Calculated properties

- β-MoSi2 (space group P6222), Nb substituting for Mo, 1 in 9: r2SCAN unit cell dimension a 4.614 Å, lattice parameter c 6.560 Å, avg. dopant–NN distance (10 neighbors) 2.637 Å, change in average atomic volume 0.966 %
- GaAlAsSb (space group Pmm2, orthorhombic), in-plane biaxial strain of -3%, (001)-oriented, i.e. {001} in the tetragonal setting: PBE unit cell dimension a 4.103 Å, b lattice parameter 4.110 Å, lattice parameter c 6.139 Å
- epsilon-FeSi: r2SCAN unit cell dimension a 4.403 Å, theoretical density 6.531 g/cm3, avg. NN distance rNN 2.254 Å, minimum distance between any two atoms 2.254 Å [lab value: a = 4.489 Å (B20, 298 K), density = 6.1 g/cm³ (300 K)]
- Zr4CN3 (space group C2/m, monoclinic): PBEsol unit cell dimension a 10.76 Å, b lattice parameter 3.243 Å, lattice parameter c 5.614 Å, theoretical density 7.215 g/cm3, avg. NN distance rNN 2.283 Å, lattice angle β of the conventional cell 99.98 deg
- bcc Hg: PBE unit cell dimension a 3.848 Å, theoretical density 11.69 g/cm3, avg. NN distance rNN 3.333 Å, minimum distance between any two atoms 3.333 Å [lab value: Hg (solid, R-3m): density = 14.193 g/cm³ (solid at melting point)]
- intermetallic CsAl3 (space group F222, orthorhombic), Sn atom occupying an Al lattice site (Sn_Al) (4-fold site), substituted fraction x = 1/18: r2SCAN unit cell dimension a 9.236 Å, b lattice parameter 9.289 Å, lattice parameter c 15.82 Å, avg. dopant–NN distance (4 neighbors) 2.765 Å, change in average atomic volume 0.946 %
- BN (space group P-6m2), C substituting for N (site 1 of 2), 12.5% C: r2SCAN+rVV10 unit cell dimension a 2.526 Å, lattice parameter c 6.492 Å, avg. dopant–NN distance (3 neighbors) 1.495 Å, change in average atomic volume 1.790 %
- ordered Hg0.5Zn0.5Se (space group R3m, rhombohedral): r2SCAN unit cell dimension a 4.175 Å, lattice parameter c 20.70 Å, theoretical density 6.761 g/cm3, avg. NN distance rNN 2.510 Å, minimum distance between any two atoms 2.441 Å